At the vdW-DF2 level, SrMgAl3Si [P3m1] shows a density of states within about 0.4 eV of the Fermi level of 0.371 states/eV per atom. According to rev-vdW-DF2, a neutral Al(Sc) center in ScPt6Al [P4/mmm] (32-atom cell) has a density of states within about 0.4 eV of the Fermi level of 0.565 states/eV per atom. At the PBEsol level, Nb substituting for Hf in Hf4RuRh3 [I4/mmm] (1 in 16) shows a density of states within about 0.4 eV of the Fermi level of 0.822 states/eV per atom. At the r2SCAN level, Ba4LaRu3O12 [R-3m] (remark: not the ground state) shows a density of states within about 0.4 eV of the Fermi level of 0.256 states/eV per atom, a spin polarisation near the Fermi level of -89.98 % and a largest spin moment on one atom of 1.162 μB. At the HISS level, Rh2PtCuAl8 [C222] shows a density of states within about 0.4 eV of the Fermi level of 0.307 states/eV per atom. According to PBEsol, a Pt(Cu) center (site 1 of 2) in Cu3AsS4 [I-42m] (1 in 12) has a density of states within about 0.4 eV of the Fermi level of 0.340 states/eV per atom. At the r2SCAN level, an I(Te) center in Pt2Te [P63/mmc] (1 in 8) shows a density of states within about 0.4 eV of the Fermi level of 0.447 states/eV per atom. According to r²SCAN+SOC, Sc4IrPt2Zn [R-3m] has a density of states within about 0.4 eV of the Fermi level of 0.484 states/eV per atom.